OH-covered wurtzite CoO(0001) (5.7 bridging OH/nm²) as a model for the native oxide on Co, reaction O-H* + HfCl4 → O-HfCl3* + HCl at a full inhibitor layer of (dimethylamino)trimethylsilane (bound by SiMe3(NMe2) + H* → SiC3H9* + C2H7N; 2.8 per nm²), less one molecule per cell,, in-plane cell area 1.40 nm², pressure of the gas 10 Pa by transition-state theory on optB88-vdW//r²SCAN+rVV10 (remark: not checked against measurements; from a constrained structure, not a true saddle; the products lie above the transition state; this method nearly closes the oxide's gap; with estimated vibrations) -> log10 of the site-normalized net reaction rate in s⁻¹ at 150 °C, with competing channels neglected -0.3, log10 of the site-normalized net reaction rate in s⁻¹ at 250 °C, with competing channels neglected 2.7, log10 of the site-normalized net reaction rate in s⁻¹ at 350 °C, with competing channels neglected 4.0
a-Si3N4 surface bearing 4.3 NH2 groups and 4.3 NH groups per nm², reaction [C8H18O3P]* + Mo(CO)6 → [C8H18O3P]Mo(CO)5* + CO at a full inhibitor layer of octylphosphonic acid (bound by OctPO3H2 + NH2* → PC8H18O3* + NH3; 4.3 per nm²), in-plane cell area 1.16 nm², pressure of the gas 10 Pa by transition-state theory on optB88-vdW//r²SCAN+rVV10 (remark: not checked against measurements; from a constrained structure, not a true saddle; its edge-sharing tetrahedra may be unusually reactive; one patch of a glass that a learned potential made; the final products' energy is unknown; the slab has a lower form; with estimated vibrations) -> log10 of the site-normalized net reaction rate in s⁻¹ at 150 °C, with competing channels neglected -48.0, log10 of the site-normalized net reaction rate in s⁻¹ at 250 °C, with competing channels neglected -38.9, log10 of the site-normalized net reaction rate in s⁻¹ at 350 °C, with competing channels neglected -32.7
OH-terminated amorphous HfO2 (6.7 OH nm⁻²), reaction [C2H3O2]* + HfCp(OMe)3 → OMe* + [C2H3O2]Hf(C5H5)(OMe)2* (HfCp(OMe)3 = (cyclopentadienyl)trimethoxohafnium) at a full inhibitor layer of acetic acid (bound by AcOH + OH* → C2H3O2* + H2O; 6.7 per nm²), less one molecule per cell,, in-plane cell area 1.19 nm², pressure of the gas 10 Pa by transition-state theory on ωB97M-V//r²SCAN+rVV10 (remark: not checked against measurements; a higher saddle may lie on the way; an unconfirmed saddle; one patch of a glass that a learned potential made; with estimated vibrations) -> log10 of the site-normalized net reaction rate in s⁻¹ at 150 °C, with competing channels neglected -9.7, log10 of the site-normalized net reaction rate in s⁻¹ at 250 °C, with competing channels neglected -9.3, log10 of the site-normalized net reaction rate in s⁻¹ at 350 °C, with competing channels neglected -9.0
OH-terminated amorphous Al2O3 (7.2 OH nm⁻²), reaction O-[C4H12NSi]* + WF6 → O-WF5* + [C4H12NSi]F at a full inhibitor layer of bis(dimethylamino)dimethylsilane (bound by SiMe2(NMe2)2 + H* → SiC4H12N* + C2H7N; 1.8 per nm²), in-plane cell area 1.11 nm², pressure of the gas 10 Pa by transition-state theory on r²SCAN+rVV10 (remark: not checked against measurements; an unconfirmed saddle; one patch of a glass that a learned potential made; the slab has a lower form; with estimated vibrations) -> log10 of the site-normalized net reaction rate in s⁻¹ at 400 °C, with competing channels neglected -7.6, log10 of the site-normalized net reaction rate in s⁻¹ at 550 °C, with competing channels neglected -6.4
pristine W-terminated WC(0001) surface, reaction Ru(tmm)(CO)3 → C7H5O3Ru* + H* (by C-H scission; Ru(tmm)(CO)3 = tricarbonyl(trimethylenemethane)ruthenium) at a full inhibitor layer of aniline (bound by aniline → C6H6N* + ½ H2; 3.4 per nm²), less one molecule per cell,, in-plane cell area 0.88 nm², pressure of the gas 10 Pa by transition-state theory on r²SCAN+rVV10 (remark: not checked against measurements; the layer has a lower form; with estimated vibrations) -> log10 of the site-normalized net reaction rate in s⁻¹ at 150 °C, with competing channels neglected 4.2, log10 of the site-normalized net reaction rate in s⁻¹ at 250 °C, with competing channels neglected 4.2, log10 of the site-normalized net reaction rate in s⁻¹ at 350 °C, with competing channels neglected 4.1
W native oxide, modeled as a-WO3 with 4.1 OH/nm², reaction MoCl5 → MoCl4* + Cl* at a full inhibitor layer of trimethoxy(propyl)silane (bound by Si(nPr)(OMe)3 + H* → SiC5H13O2* + CH4O; 2.0 per nm²), less one molecule per cell,, in-plane cell area 1.46 nm², pressure of the gas 10 Pa by transition-state theory on rev-vdW-DF2//r²SCAN+rVV10 (remark: not checked against measurements; a higher saddle may lie on the way; in the adsorbed product the ligand only bridges to the surface; no saddle was found; one patch of a glass that a learned potential made; the product can fall back, so it assumes a further step that takes 1 s; the products lie above the transition state; with estimated vibrations) -> log10 of the site-normalized net reaction rate in s⁻¹ at 250 °C, with competing channels neglected -8.2, log10 of the site-normalized net reaction rate in s⁻¹ at 400 °C, with competing channels neglected -9.4, log10 of the site-normalized net reaction rate in s⁻¹ at 550 °C, with competing channels neglected -10.1
clean (100) surface of TiN, reaction [C5H7O2]* + Mo(MeCp)(CO)2(NO) → [C5H7O2]Mo(MeCp)(CO)(NO)* + CO (Mo(MeCp)(CO)2(NO) = dicarbonyl(methylcyclopentadienyl)(nitrosyl)molybdenum) at a full inhibitor layer of acetylacetone (enol) (bound by Hacac → C5H7O2* + ½ H2; 3.4 per nm²), less one molecule per cell,, in-plane cell area 1.78 nm², pressure of the gas 10 Pa by transition-state theory on r²SCAN+rVV10 (remark: not checked against measurements; an unconfirmed saddle; other bonds change too; with estimated vibrations) -> log10 of the site-normalized net reaction rate in s⁻¹ at 150 °C, with competing channels neglected -20.1
clean Pt(111), reaction Ru(tmm)(CO)3 → C7H5O3Ru* + H* (by C-H scission; Ru(tmm)(CO)3 = tricarbonyl(trimethylenemethane)ruthenium) at a full inhibitor layer of butylphosphonic acid (bound by BuPO3H2 → PC4H10O3* + ½ H2; 4.8 per nm²), less one molecule per cell,, in-plane cell area 1.67 nm², pressure of the gas 10 Pa by transition-state theory on r²SCAN+rVV10 (remark: not checked against measurements; an unconfirmed saddle; the reference layer relaxed to a lower form; with estimated vibrations) -> log10 of the site-normalized net reaction rate in s⁻¹ at 150 °C, with competing channels neglected -6.6, log10 of the site-normalized net reaction rate in s⁻¹ at 250 °C, with competing channels neglected -5.7, log10 of the site-normalized net reaction rate in s⁻¹ at 350 °C, with competing channels neglected -5.1
bare Ru(0001), reaction Ru(EtCp)2 → C14H17Ru* + H* (by C-H scission; Ru(EtCp)2 = bis(ethylcyclopentadienyl)ruthenium) at a full inhibitor layer of benzoic acid (bound by PhCOOH → C7H5O2* + ½ H2; 1.9 per nm²), less one molecule per cell,, 1.57 nm² cell, gas at 10 Pa by transition-state theory on r²SCAN+rVV10 (remark: not checked against measurements; an unconfirmed saddle; no path to this product was searched; the inhibitors move aside, over an unknown barrier; with estimated vibrations) -> log10 of the site-normalized net reaction rate in s⁻¹ at 150 °C, with competing channels neglected 2.1, log10 of the site-normalized net reaction rate in s⁻¹ at 250 °C, with competing channels neglected 3.8, log10 of the site-normalized net reaction rate in s⁻¹ at 350 °C, with competing channels neglected 4.1
OH-terminated amorphous SiO2 (4.1 OH nm⁻²), reaction O-H* + Ru(EtCp)(NC4H4) → O-Ru(NC4H4)* + EtCpH (Ru(EtCp)(NC4H4) = (ethylcyclopentadienyl)(pyrrolyl)ruthenium), in-plane cell area 1.45 nm², pressure of the gas 10 Pa by transition-state theory on ωB97M-V//r²SCAN+rVV10 (remark: r2SCAN+rVV10 missed its lab check on sticking probabilities; a lower path may exist; an upper limit; one patch of a glass that a learned potential made; the adsorbed and transition states count from slightly different forms of the surface; the reference surface relaxed to a lower form; the slab has a lower form) -> log10 of the site-normalized net reaction rate in s⁻¹ at 150 °C, with competing channels neglected -18.3, log10 of the site-normalized net reaction rate in s⁻¹ at 250 °C, with competing channels neglected -12.3, log10 of the site-normalized net reaction rate in s⁻¹ at 350 °C, with competing channels neglected -9.6, log10 of the site-normalized net reaction rate in s⁻¹ at 450 °C, with competing channels neglected -7.8
hydroxylated rutile SnO2(110) surface, terminal OH density 4.7 nm⁻² and bridging OH density 4.7 nm⁻², reaction C3H9OSi* + H* → C3H10OSi at a full inhibitor layer of (dimethylamino)trimethylsilane (bound by SiMe3(NMe2) + H* → SiC3H9* + C2H7N; 2.3 per nm²), cell footprint 1.29 nm² by transition-state theory on HSE06-D3(BJ)//r²SCAN+rVV10 (remark: r2SCAN+rVV10 missed its lab check on layers' densities and losses; no saddle was found; sensitive to the slab's thickness) -> log10 of the site-normalized net reaction rate in s⁻¹ at 150 °C, with competing channels neglected -10.4, log10 of the site-normalized net reaction rate in s⁻¹ at 250 °C, with competing channels neglected -4.8, log10 of the site-normalized net reaction rate in s⁻¹ at 350 °C, with competing channels neglected -1.0, log10 of the site-normalized net reaction rate in s⁻¹ at 450 °C, with competing channels neglected 1.7
Si(100)-(2×1), with one H on each dimer atom, carrying the product of Mo(PhEt)2 → Mo(PhEt)* + PhEt (with further changes of bonds), reaction MoH2(PhEt)* + H2 → MoH3(PhEt·H)*, 1.18 nm² cell, gas at 10 Pa by transition-state theory on HSE06-D3(BJ)//r²SCAN+rVV10 (remark: not checked against measurements; a lower path may exist; the precursor's own reaction is doubtful; the product can fall back, so it assumes a further step that takes 1 s) -> log10 of the site-normalized net reaction rate in s⁻¹ at 150 °C, with competing channels neglected -15.9, log10 of the site-normalized net reaction rate in s⁻¹ at 250 °C, with competing channels neglected -14.8, log10 of the site-normalized net reaction rate in s⁻¹ at 350 °C, with competing channels neglected -14.2, log10 of the site-normalized net reaction rate in s⁻¹ at 450 °C, with competing channels neglected -13.7
bare Mo(110), reaction Ta(NtBu)(NMe2)3 → C10H26N4Ta* + H* (by C-H scission; Ta(NtBu)(NMe2)3 = (tert-butylimido)tris(dimethylamido)tantalum) at a full inhibitor layer of (dimethylamino)trimethylsilane (bound by SiMe3(NMe2) → SiC5H14N* + ½ H2; 2.0 per nm²), 1.54 nm² cell, gas at 10 Pa by transition-state theory on rev-vdW-DF2//r²SCAN+rVV10 (remark: not checked against measurements; a product has no bond to the surface, and might desorb; assumes that the H is carried off; with estimated vibrations) -> log10 of the site-normalized net reaction rate in s⁻¹ at 150 °C, with competing channels neglected -14.7, log10 of the site-normalized net reaction rate in s⁻¹ at 250 °C, with competing channels neglected -13.1, log10 of the site-normalized net reaction rate in s⁻¹ at 350 °C, with competing channels neglected -11.9
amorphous-like RuO2 layer on Ru(0001) with 3.8 surface OH per nm² (modelling Ru's native oxide), reaction O-H* + Ru(chd)(CO)3 → O-Ru(CO)3(chd·H)* (Ru(chd)(CO)3 = tricarbonyl(1,3-cyclohexadiene)ruthenium), in-plane cell area 1.57 nm², pressure of the gas 10 Pa by transition-state theory on r²SCAN+rVV10 (remark: this method missed its lab check on sticking probabilities; a lower, reacted state exists; one patch of a glass that a learned potential made; other bonds change too; the product can fall back, so it assumes a further step that takes 1 s; with estimated vibrations) -> log10 of the site-normalized net reaction rate in s⁻¹ at 150 °C, with competing channels neglected -11.9, log10 of the site-normalized net reaction rate in s⁻¹ at 250 °C, with competing channels neglected -10.0, log10 of the site-normalized net reaction rate in s⁻¹ at 350 °C, with competing channels neglected -9.4, log10 of the site-normalized net reaction rate in s⁻¹ at 450 °C, with competing channels neglected -10.2
AlN(0001), with NH2 on three in four of the top Al atoms and NH3 on the rest, carrying the product of N-H* + Mo(NMe2)4 → N-Mo(NMe2)3* + HNMe2, reaction Mo(NMe2)3* + H2 → MoH(NMe2)2* + HNMe2, in-plane cell area 1.00 nm², pressure of the gas 10 Pa by transition-state theory on optB88-vdW//r²SCAN+rVV10 (remark: not checked against measurements; its electronic state is in doubt; the polar slab has an unscreened field; the precursor's own reaction is doubtful; the reference surface relaxed to a lower form) -> log10 of the site-normalized net reaction rate in s⁻¹ at 150 °C, with competing channels neglected -12.5, log10 of the site-normalized net reaction rate in s⁻¹ at 250 °C, with competing channels neglected -9.6, log10 of the site-normalized net reaction rate in s⁻¹ at 350 °C, with competing channels neglected -7.7, log10 of the site-normalized net reaction rate in s⁻¹ at 450 °C, with competing channels neglected -6.3
hydroxylated w-ZnO(0001) with 5.6 bridging OH nm⁻², reaction Ru(dmbd)(CO)3 → RuC9H10O3* (in which the surface's O-H bond parts; Ru(dmbd)(CO)3 = tricarbonyl(2,3-dimethylbutadiene)ruthenium), in-plane cell area 1.08 nm², pressure of the gas 10 Pa by transition-state theory on rev-vdW-DF2//r²SCAN+rVV10 (remark: this method missed its lab check on sticking probabilities; a lower, reacted state exists; the polar slab has an unscreened field; the product can fall back, so it assumes a further step that takes 1 s) -> log10 of the site-normalized net reaction rate in s⁻¹ at 150 °C, with competing channels neglected -6.4, log10 of the site-normalized net reaction rate in s⁻¹ at 250 °C, with competing channels neglected -8.4, log10 of the site-normalized net reaction rate in s⁻¹ at 350 °C, with competing channels neglected -9.8, log10 of the site-normalized net reaction rate in s⁻¹ at 450 °C, with competing channels neglected -10.8